Simulation summary

| compound | symmetry | theory | result |
|---|---|---|---|
| (01-12)-oriented Ga5BeMg3 surface | P321 | r²SCAN | surface formation energy 0.9 J/m2 |
| Al3SbP2 | Cmc21 | r2SCAN+rVV10 | total magnetic moment per atom 0.0 μ_B/atom |